Computed values

A Si atom (in SiH2; bonded to 2 H, and to 2 O of the surface) of reacted SiH2Cl2 (split into SiH2 (on O) and 2 × Cl (on Ga)) on pristine β-Ga2O3(010) (adsorbate coverage of 0.73 per nm²) was studied in HSE06 ΔSCF on r2SCAN+rVV10 geometries (remark: not checked against measurements; the surface is metastable, as it has a lower form; other products may be lower), where its core-level Si 2p3/2 binding-energy shift (relative to Si bonded to 2 H and 2 Cl in gaseous SiH2Cl2) equals -0.88 eV.
The reaction O-Co(C5H5)* + N2H4 → O-Co(NHNH2)* + CpH (co-reactant's ligand exchange; following O-H* + CoCp2 → O-Co(C5H5)* + CpH; the grafted Co is bonded to one O and one OH of the surface) on silanol-terminated SiO2(101) in the α-cristobalite structure, α_OH = 4.9 OH/nm² (single silanols only) (surface supercell of 1.63 nm²) was studied in RPBE//r2SCAN+rVV10 (remark: not checked against measurements; its electronic state is in doubt; other bonds change too; the reference surface isn't in its lowest form), where its reaction energy (from the separated reactants to the separated products) equals 0.50 eV and its desorption energy of the gaseous product equals 0.80 eV.
F loss from adsorbed IrF6 to give IrF5* and F* on the Al/Ir termination of IrAl(110) after preadsorption of 3.9 C2H5/nm² (A = 1.02 nm²) was studied in harmonic transition-state theory on optB88-vdW//rev-vdW-DF2 (remark: the same calculation in rev-vdW-DF2 missed its lab check on clean surfaces' barriers; may be too fast, as any rise to the separated fragments isn't counted), where its log10 of the forward rate constant in s⁻¹ (200 °C) equals 12.3, its log10 of the forward rate constant in s⁻¹ (300 °C) equals 12.4, its log10 of the forward rate constant in s⁻¹ (400 °C) equals 12.4 and its log10 of the reaction probability per collision from the gas (300 °C, if the layer doesn't block it) equals 0.0.
N replacing O complexed with Ga replacing Zr (N_O–Ga_Zr) in monoclinic zirconium oxide (charge +3, spin 1/2, on the O site with 3 Zr at a mean 2.09 Å, about C1 symmetry, nucleus: Ga with 4 O at 1.86 to 1.97 Å and 1 N at 1.94 Å, part of the defect, 1.94 Å from the atom with the most spin) was studied in HSE06 hybrid DFT (remark: the isotropic part lacks core polarization), where its principal ⁶⁹Ga hyperfine value (smallest in size) equals 87.2 MHz, its principal ⁶⁹Ga hyperfine value (middle in size) equals 87.9 MHz and its principal ⁶⁹Ga hyperfine value (largest in size) equals 122 MHz.